{"formula": "the reaction SiHCl3* → SiHCl2* + Cl* on Si-terminated tetragonal MoSi2(112) precovered with 12.1 O per nm²", "case": "1.24 nm² cell", "xc": "r2SCAN+rVV10//rev-vdW-DF2", "remark": "the same calculation in rev-vdW-DF2 missed its lab check on clean surfaces' barriers; the layer has a lower arrangement that the search missed; the surface itself rearranges; may include a further rebuilding of the surface; the barrier may be too low, as DFT didn't follow the whole path", "energy of the transition state relative to the gas-phase reactant [eV]": 0.83}
{"formula": "hydroxylated α-Al2O3(0001), with 15.3 bridging OH per nm²", "case": "N atom (in C12H29N3Ta; bonded to C and Ta) of the adsorbed product of the step O-H* + Ta(NtBu)(NEt2)3 → O-Ta(NtBu)(NEt2)2* + HNEt2, coverage 0.73 per nm²", "xc": "r2SCAN+rVV10", "remark": "the product may have lower forms", "bond length N-C [Å]": 1.45, "bond length N-Ta [Å]": 1.80, "height above the adsorbate-free surface's top heavy atom [Å]": 2.7}
{"formula": "gaseous Si(NH2)3", "case": "name: triamidosilicon", "xc": "binary-encounter-Bethe (BEB) theory on G0W0 levels//ωB97X-D3(BJ)", "remark": "not checked against measurements", "electron-impact ionization rate coefficient (Maxwellian electrons, kT = 2 eV) [m³/s]": 7.5e-16, "electron-impact ionization rate coefficient (Maxwellian electrons, kT = 3 eV) [m³/s]": 4.2e-15, "electron-impact ionization rate coefficient (Maxwellian electrons, kT = 5 eV) [m³/s]": 2.1e-14, "electron-impact ionization rate coefficient (Maxwellian electrons, kT = 10 eV) [m³/s]": 9.4e-14}
{"formula": "an O vacancy in amorphous In-Nb oxide (In:Nb = 5:1)", "case": "mean over sites, Fermi level at the conduction band minimum, against ½O2", "xc": "DD-PBE0", "remark": "a learned potential made the glass; not checked against measurements; single trapped electrons weren't searched, and may be lower in hybrids; some of its traps are shallow in r2SCAN, and may ionise in a larger cell; at some sites another trap is over 1 eV lower", "formation energy (charge 0) [eV]": 3.56}
{"formula": "a parallel bilayer of GaSe-type AlSe on ZrS2 in AbC AbbA stacking", "case": "sites lettered from the bottom, anions in capitals, strained to a common lattice", "xc": "HSE06-D3(BJ) on r2SCAN+rVV10 geometries", "remark": "not checked against measurements", "electrostatic potential step (vacuum above minus below) [mV]": 44.0}
{"formula": "reaction CH4* → CH3* + H* on Si-terminated tetragonal WSi2(112) precovered with 4.8 CH3 per nm²", "case": "1.24 nm² cell", "xc": "r2SCAN+rVV10//rev-vdW-DF2", "remark": "the same calculation in rev-vdW-DF2 missed its lab check on clean surfaces' barriers", "activation barrier from the adsorbed reactant [eV]": 2.22, "reverse activation barrier from the separately adsorbed products [eV]": 1.53, "energy of the transition state relative to the gas-phase reactant [eV]": 2.08, "energy of the transition state less that on the clean surface, both relative to the gas [eV]": 0.81}
{"formula": "Ir(111) with no preadsorbed species", "case": "band of the skeletal bend at CH bonded to two C and Ru (the lower in wavenumber of 2 such; 3 modes per cell) at the reacting site after the step Ru(EtCp)2 → C14H17Ru* + H* (Ru(EtCp)2 dissociates at a C-H bond of an ethyl's CH3), 1.0 nm² cell", "xc": "r2SCAN+rVV10", "remark": "such values missed their lab check in r2SCAN+rVV10; the product may have lower forms", "harmonic wavenumber (intensity-weighted mean) [cm-1]": 597, "harmonic wavenumber with D in place of H [cm-1]": 524}
{"formula": "bare CoSi2(111) slab whose topmost trilayer is Si–Co–Si", "case": "Cl atom (bonded to Si and Co of the surface) of reacted TaCl5 (split into Cl3Ta (on Co and Si), Cl (on Si) and Cl (on Co and Si)), coverage 0.91 per nm²", "xc": "PBEsol ΔSCF on r2SCAN+rVV10 geometries", "remark": "not checked against measurements; other products may be lower", "core-level Cl 2p3/2 binding-energy shift (relative to Cl bonded to Ta in gaseous TaCl5, a mean over 5 such atoms, after adding the adsorbate-free surface's work function) [eV]": -1.96}
{"formula": "F_O in amorphous In-Zn oxide (In:Zn = 1:1)", "xc": "HSE06", "remark": "a learned potential made the glass; not checked against measurements; the sites that gave a value needn't be typical; some of the neutral vacancies are shallow in r2SCAN, and may ionise in a larger cell", "standard deviation over sites of the Fermi level, counted upwards from the conduction band minimum, at which the ion takes two electrons and parts into a neutral O vacancy and a distant ion (charge +1) [eV]": 0.24}
{"formula": "wurtzite GaN doped with 33.3% Gd on the cation sites", "case": "(0001) film at +3% biaxial strain, one quasi-random Ga32Gd16N48 cell, lowest unconstrained path found for polarization reversal in 48 formula units", "xc": "HSE06 on r2SCAN+rVV10 geometries", "remark": "not checked against measurements", "switching barrier [meV per formula unit]": 41.8}
{"formula": "HfOF2 in amorphous form", "case": "reaction Hf* + 4 F* + 4 H2(g) → Hf vacancy + HfH4(g) + 4 HF(g) at a top Hf atom (originally bonded to 6 F), 1.39 nm² cell", "xc": "r2SCAN+rVV10", "remark": "this method missed its lab check on which materials etch; one site of one small amorphous model", "overall reaction energy per atom removed [eV]": 12.58}
{"formula": "La interstitial in a-Y2O3", "case": "charge +3, mean over cells", "xc": "r2SCAN", "remark": "a learned potential made the glass", "Bader charge of La (at the start of migration) [e]": 2.08, "net spin moment (at the start of migration) [μB]": 0.0, "distance from La to its nearest atom (at the start of migration) [Å]": 2.27, "strain energy of the glass (at the start of migration) [eV]": 3.21}
{"formula": "second transition state of NH3-aided water attack on the SiO2 model cluster Si(OSiH3)3-OH in aqueous solution (Si–O cleavage pathway)", "case": "3 further explicit waters, etchant at 1 mol/L, associative path; at this point: H transfer", "xc": "B3LYP-D4/C-PCM", "Si-O distance (bond to the leaving group) [Å]": 1.690, "magnitude of the imaginary frequency [cm-1]": 564}
{"formula": "wurtzite AlN", "sg": "P63mc", "case": "Mg on Al's site next to a vacancy of Al, charge -1, spin 3/2, about Cs symmetry, nucleus: Al with 4 N at 1.83 to 1.90 Å, 3.88 Å from the atom with the most spin, mean of 2 alike", "xc": "r2SCAN on HSE06 geometries", "remark": "the isotropic part lacks core polarization", "isotropic ²⁷Al hyperfine coupling a [MHz]": -7.62, "axial ²⁷Al hyperfine coupling b (A∥ = a + 2b) [MHz]": 0.34}
{"formula": "low quartz (silica)", "case": "complex formed by germanium incorporated on the silicon sublattice and interstitial copper, charge 0, spin 1/2, about C1 symmetry, nucleus: O with 2 Si at 1.65 to 1.66 Å and 1 Cu at 1.98 Å, 1.98 Å from the atom with the most spin", "xc": "HSE06", "remark": "this charge is never the stable one; the sign means little, as η is near 1", "quadrupole coupling eQVzz/h of ¹⁷O [MHz]": 4.79, "field-gradient asymmetry η": 0.95}
{"formula": "atomistic model 2 of SiO2 on the basal planes of 4H-SiC", "case": "C dangling bond (backed by three Si, a C adatom over a second-layer C) with added H (charge +2; 0.5 Å into the amorphous SiO2 from the interface at the Si face (0001) of 4H-SiC; nearest its centre are C at 0.5 Å, H at 0.5 Å and C at 2.0 Å) in a stack", "xc": "PBEsol on HSE06 geometries", "remark": "atoms' shifts narrowly missed their lab check; one small model of the interface; the defect has rebonded away from its first site", "initial-state Si 2p binding-energy shift caused by the defect (one atom 3.7 Å from the defect's centre) [eV]": 0.79, "initial-state Si 2p binding-energy shift caused by the defect (one atom 3.8 Å from the defect's centre) [eV]": 0.66, "initial-state Si 2p binding-energy shift caused by the defect (one atom 3.9 Å from the defect's centre) [eV]": 2.25}